First-principles data

| crystal | symmetry | system | method | result |
|---|---|---|---|---|
| Ta2NbVSe16 | I422 | - | SevenNet-l3i5 (machine-learned potential) | highest Γ-point phonon frequency of the simulation cell 217.8 cm⁻¹; excess enthalpy over a mechanical mixture of P422 TaNbSe8 and P422 TaVSe8 4.906 meV per atom |
| tetragonal BaSrHfSnO6 | I-4 | - | MACE-MPA-0 (machine-learned potential) | highest Γ-point phonon frequency of the simulation cell 730.3 cm⁻¹ |
| trigonal indium aluminum gallium phosphide In4AlGa3P8 | P3m1 | - | GFN1-xTB (tight binding) | highest Γ-point phonon frequency of the simulation cell 400.8 cm⁻¹ |
| monoclinic scandium aluminum gallium oxide ScAl2GaO6 | Cm | - | PBEsol | highest Γ-point phonon frequency of the simulation cell 789.6 cm⁻¹ |
| Ta2Cr3NbC6 | Pmmm | - | PET-OMat-S (machine-learned potential) | highest Γ-point phonon frequency of the simulation cell 711.9 cm⁻¹; excess enthalpy over a mechanical mixture of Pmmm Ta5NbC6 and Pmmm Cr5NbC6 55.46 meV per atom |
| tetragonal ordered Hf0.25Zr0.75O2 | I-42m | - | r2SCAN | highest Γ-point phonon frequency of the simulation cell 708.5 cm⁻¹; excess enthalpy over a mechanical mixture of P42/nmc ZrO2 and P42/nmc HfO2 0.367 meV per atom |
| cubic CsRbScTlCl6 | F-43m | - | PBEsol | highest Γ-point phonon frequency of the simulation cell 294.3 cm⁻¹ |
| monoclinic SnSi2O6 | C2 | - | PBE | highest Γ-point phonon frequency of the simulation cell 1057 cm⁻¹; excess enthalpy over a mechanical mixture of P3121 SiO2 and P3121 SnO2 11.66 meV per atom |
| cubic ordered CdTe0.25Se0.75 | P-43m | - | MACE-MPA-0 (machine-learned potential) | highest Γ-point phonon frequency of the simulation cell 154.1 cm⁻¹; excess enthalpy over a mechanical mixture of F-43m CdTe and F-43m CdSe 14.61 meV per atom |
| cubic titanium aluminum thallium nitride Ti6AlTlN2 | Fm-3m | - | PBE | highest Γ-point phonon frequency of the simulation cell 587.7 cm⁻¹; excess enthalpy over a mechanical mixture of Pm-3m Ti3TlN and Pm-3m Ti3AlN 11.84 meV per atom; Hill-averaged shear modulus GH 20.14 GPa; polycrystalline Young's modulus (Hill) 57.98 GPa; Poisson's ratio νH in the Hill approximation 0.440 |
| orthorhombic Ba6Sr6Pb4SO3 | Fmm2 | - | SevenNet-0 (machine-learned potential) | highest Γ-point phonon frequency of the simulation cell 324.6 cm⁻¹ |
| tetragonal Zr-Ni-Pd-Sn compound Zr2NiPdSn2 | P-4m2 | - | PBE | highest Γ-point phonon frequency of the simulation cell 218.6 cm⁻¹; excess enthalpy over a mechanical mixture of F-43m ZrNiSn and F-43m ZrPdSn 9.047 meV per atom |
| tetragonal Hf2CN | P4/mmm | - | PET-OMAD-S (machine-learned potential) | highest Γ-point phonon frequency of the simulation cell 589.1 cm⁻¹; excess enthalpy over a mechanical mixture of Fm-3m HfC and Fm-3m HfN -77.67 meV per atom |
| BaSrNiWO6 | F-43m | - | PBEsol | highest Γ-point phonon frequency of the simulation cell 812.7 cm⁻¹; highest spin moment of any atom 1.577 μ_B |
| trigonal Sc3Ga2B4Al3N12 | P3 | - | MACE-MPA-0 (machine-learned potential) | highest Γ-point phonon frequency of the simulation cell 918.2 cm⁻¹ |
| zinc blende cadmium telluride | F-43m | - | PBE | highest Γ-point phonon frequency of the simulation cell 149.4 cm⁻¹ |
| tetragonal PZT 50/50 | I4mm | - | PBEsol | highest Γ-point phonon frequency of the simulation cell 800.7 cm⁻¹ |
| orthorhombic germanium diselenide | Ibam | - | PBE+D3(BJ) | highest Γ-point phonon frequency of the simulation cell 322.5 cm⁻¹ |
| tetragonal Si2CO2 | I-4m2 | - | PBE+D3(BJ) | highest Γ-point phonon frequency of the simulation cell 954.6 cm⁻¹ |
| Zr3Cl2F4 | - | sheet | PBE | highest Γ-point phonon frequency of the simulation cell 449.8 cm⁻¹ |
| tetragonal Pb4Hf2ZrNbO12 | I4/mmm | - | MACE-MPA-0 (machine-learned potential) | highest Γ-point phonon frequency of the simulation cell 758.4 cm⁻¹ |
| SrPbZrTiO6 | I-4 | - | PBE | highest Γ-point phonon frequency of the simulation cell 770.8 cm⁻¹ |
| monoclinic magnesium aluminum silicide MgAlSi4 | P2/m | - | PET-OMat-S (machine-learned potential) | highest Γ-point phonon frequency of the simulation cell 425.8 cm⁻¹; excess enthalpy over a mechanical mixture of R-3m MgSi2 and R-3m AlSi2 21.46 meV per atom |
| cubic Al3BP4 | P-43m | - | r2SCAN | highest Γ-point phonon frequency of the simulation cell 572.0 cm⁻¹; excess enthalpy over a mechanical mixture of F-43m AlP and F-43m BP 172.7 meV per atom |